Calculated properties

CoPd₃ (Cmmm) / HISS / calculated band gap: 0.00 eV
Ho2CN2O2 (P-3m1), at 20 GPa / TASK / maximum site-projected spin moment: 3.867 μB
NiAs-type MgS (P6₃/mmc) / HSE / calculated minimum direct band gap: 4.713 eV / energy relative to the P63mc phase: 6.59 meV atom⁻¹
Th3P4-type La₃Te₄ / HSE12 / calculated band gap: 0.00 eV
Pd₂Cu₃Au₃ (P2/m) / GGA-PBEsol / ΔH_f: -0.04 eV/atom
Co₃AuN (P-4m2) / GGA-PBEsol (remark: not the ground state) / magnetization M: 0.00 Bohr magnetons per atom
Co5Fe (Cmmm) / PET-OMat-S (machine-learned potential) / ΔH_f: 0.01 eV/atom
PbB₂ZrO₆ (R-3) / HSE / cell volume per atom: 12.5 Å^3/atom
Cu₈Ga (I4/mmm) / r²SCAN / density ρ: 9.044 g cm⁻³ / average nearest-neighbor distance ⟨d_NN⟩: 2.532 Å / lattice parameter along the a axis: 7.655 Å / lattice parameter c: 3.622 Å / Ga-site bond length averaged over the 12 nearest neighbours: 2.568 Å
MoCu₃ (Pmmn) / MACE-MPA-0 (machine-learned potential) / cell volume per atom: 13.0 Å^3/atom
TlNbF8 (Amm2) / rSCAN / electron effective mass: 0.50 mₑ
FePt₂Mn (Pmmm) / HSE (remark: not the ground state; doubtful: it relaxed to a cell whose proportions differ from the given one's by over 8%; without LO-TO splitting) / ω_max(Γ): 264 cm⁻¹